1. Ag<sub>2</sub>CdGeTeS<sub>3</sub> (P1): DFT-PBEsol formation energy -0.27 eV per atom
2. Y<sub>4</sub>Ru<sub>3</sub>Ni (I4/mmm): DFT-HSE06 (remark: doubtful: it includes the strain energy of another functional's geometry) formation energy -0.45 eV per atom
3. Zr3MoC2N2 (Cm): r2SCAN-L (remark: doubtful: it includes the strain energy of another functional's geometry) formation energy -1.16 eV per atom
4. Co<sub>2</sub>BiO<sub>6</sub> (P-31m): DFT (LDA) (remark: doubtful: it includes the strain energy of another functional's geometry) formation energy -1.35 eV per atom
5. Sr<sub>2</sub>MoWO<sub>6</sub> (C2/m): MS1 (remark: doubtful) formation energy -2.42 eV per atom
6. TiV<sub>2</sub>C<sub>2</sub> (Immm): MACE-MPA-0 (machine-learned potential) formation energy -0.68 eV per atom
7. CaLa<sub>3</sub>In<sub>8</sub> (R3m): DFT-r2SCAN formation energy -0.58 eV per atom
8. CsNa<sub>2</sub>TaSe<sub>2</sub>S<sub>2</sub> (Fmm2): DFT-HSE06 formation energy -1.24 eV per atom
9. ZnCu<sub>3</sub>O<sub>4</sub> (Pm-3m): SevenNet-l3i5 (machine-learned potential) formation energy -0.64 eV per atom
10. GaAlSb<sub>2</sub> (I-42d): DFT-HSE06 formation energy -0.27 eV per atom
11. Al<sub>2</sub>BP<sub>2</sub>As (I-4m2): r2SCAN+D4+SOC formation energy -0.34 eV per atom
12. In2HfO5 (Cmcm): vdW-DF-cx (remark: doubtful: it includes the strain energy of another functional's geometry) formation energy -2.39 eV per atom
13. CsNa5Bi2 (P3m1): DFT-PBEsol formation energy -0.37 eV per atom
14. Zr2Sn (I4/mmm): DFT-PBEsol formation energy -0.49 eV per atom
15. ZrRhPdAl (I-4m2): r2SCAN-L (remark: doubtful: it includes the strain energy of another functional's geometry) formation energy -0.82 eV per atom
16. Fe5Ir (P4/mmm): DFT-HSE06 (remark: doubtful: it includes the strain energy of another functional's geometry) formation energy -0.17 eV per atom